BaHo2ZnO5 (Pnma) / HSE06+D3 (remark: 4f levels left out) / computed least direct gap 4.73 eV